Calculated properties

| Formula | Symmetry | System | Functional | Remark | Result |
|---|---|---|---|---|---|
| BiSbI6 | - | nanosheet | PET-OMAD-S+D3(BJ) (machine-learned potential) | - | E_form -0.64 eV atom⁻¹ |
| AlBN2 | No. 8 | (010) surface, t_film = 4.0 Å | DFT-PBEsol | - | E_vac − E_CBM 3.77 eV |
| yttrium oxide | No. 56 | (010) surface, t_film = 18.2 Å | PBE0@PBE | - | ionization potential 5.50 eV |
| RbKRhF6 | No. 216 | neutral Rb-site vacancy, calculated in a cell of 36 atoms | DFT-PBEsol | doubtful | average DOS within approximately ±0.4 eV of the Fermi level 0.509 states/eV per atom; spin polarisation of the electronic states near the Fermi level -80.61 % |